DFT results

Si-alloyed polar Pca2₁ HfO2 with Si on 6.25% of cation sites, (111) film at +1% biaxial strain, one quasi-random Hf30Si2O64 cell, uniform polarization reversal through the tetragonal structure; r²SCAN (remark: the same calculation in r2SCAN+rVV10 missed its lab check; the tetragonal structure is distorted; real films switch at far lower fields); forward intrinsic coercive field (maximum-slope estimate from the switching path): 34.2 MV/cm; homogeneous-switching coercive field from the path's steepest slope, backward: 17.6 MV/cm
Mg-doped monoclinic Hf0.5Zr0.5O2 (P21/c) with Mg on 3.12% of cation sites and charge-compensating vacancies on 1.56% of O sites, clamped to the polar phase's (001) plane at 0% biaxial strain, in its own lowest orientation, one quasi-random Zr16Hf15MgO63 cell; HSE06 on r²SCAN+rVV10 geometries (remark: not checked against measurements); computed VBM–CBM gap (counting any defect levels): 5.45 eV
gaseous PF4, name: phosphorus tetrafluoride; binary-encounter-Bethe (BEB) theory on Hartree-Fock orbitals with an ωB97M-V threshold (remark: not checked against measurements); peak electron-impact TICS: 5.97 Å²; E(σ_max) for electron-impact ionization: 122 eV
bare W(110), N atom (in C2H6N; bonded to 2 C, and to 2 W of the surface) of the adsorbed product of the step Hf(NMe2)4 → Hf(NMe2)3* + NMe2*, coverage 0.88 per nm²; PBEsol ΔSCF on r²SCAN+rVV10 geometries (remark: not checked against measurements; the product may have lower forms); vacuum-referenced N 1s binding-energy shift (work function of the adsorbate-free surface added) vs. N bonded to 2 C and Hf in gas-phase tetrakis(dimethylamino)hafnium: 0.62 eV
bare Mo(110), MoCl5 adsorbed on a full inhibitor layer of 3-hexyne (bound by hexyne → C6H9* + ½ H2; 3.3 per nm²), less one molecule per cell,, 1.54 nm² cell; transition-state theory on rev-vdW-DF2//r²SCAN+rVV10 (remark: not checked against measurements; with estimated vibrations); activation energy for molecular desorption from the Arrhenius equation at 400 °C: 4.35 eV; log10 k_des (k_des in s⁻¹) for desorption of the intact molecule at 250 °C: -23.9; log10 k_des (k_des in s⁻¹) for desorption of the intact molecule at 400 °C: -14.5; log10 k_des (k_des in s⁻¹) for desorption of the intact molecule at 550 °C: -8.6
zinc-blende Si0.5Ge0.5, sulfur dopant on a silicon site (S(Si)), an ordered alloy, charge +2, Td symmetry, atom: the defect's S, with 4 Ge as neighbours; PBEsol at r²SCAN's lattice; Einstein wavenumber ν̃_E in the stiffest direction with the remaining atoms held fixed (supercell of 64 sites, one k-point): 228 cm⁻¹
an isolated pair of neutral Tc and I atoms, lowest electronic state found, relative to the separate atoms; scalar-relativistic ωB97M-V (remark: not checked against measurements); interatomic potential at 0.8 Å: 644.0 eV; interatomic potential at 0.9 Å: 409.5 eV; interatomic potential at 1 Å: 267.9 eV; interatomic potential at 1.1 Å: 177.2 eV; interatomic potential at 1.2 Å: 117.4 eV; interatomic potential at 1.3 Å: 78.44 eV
interstitial H near the interface of amorphous HfO2 on amorphous Al2O3, 1.4 Å into the amorphous Al2O3 from interface 2, bonded to 1 O at charge +1, bonded to 2 Hf at charge -1; TASK (remark: one site in one model; shallow levels aren't counted; its depth differs with its charge); thermodynamically stable charge state with E_F at the valence band maximum of amorphous HfO2: 1 e; equilibrium defect charge in the n-type limit, E_F = E_C of amorphous HfO2: -1 e